Calculated properties

| crystal | symmetry | system | functional | remark | result |
|---|---|---|---|---|---|
| L11 PtAg | R-3m | neutral Pt-on-Ag antisite, 32-atom cell | GGA-PBEsol | doubtful | electronic DOS in a window of about ±0.4 eV centered on the Fermi energy 0.552 states/eV per atom |
| ordered Sn₀.₂₅Si₀.₇₅ | R3̄m | neutral Si vacancy (next to 1 Si and 3 Sn), Si-rich environment, 32 atoms per supercell | LDA | doubtful: it includes the strain energy of another functional's geometry | defect formation energy 1.48 eV |
| ordered Mg₀.₈Zn₀.₂O | C2/m | - | GGA-PBEsol | - | transverse elastic wave velocity in the polycrystal 5.119 km s⁻¹; Debye temperature derived from elastic moduli 799.0 K |
| HfZrTiN3 | P3m1 | (11-20) surface, 6.3 Å film | r²SCAN | - | mean NN distance 2.058 Å; distance between the top and bottom atomic planes of the slab 4.849 Å; shortest interatomic distance 1.925 Å |